{"compound": "TiIrSi", "space_group": "Pnma", "system": "Sn substituting for Ir, 1 in 8", "method": "r2SCAN meta-GGA", "density of electronic states g(E) within roughly 0.4 eV on either side of the Fermi level [states/eV per atom]": 0.558}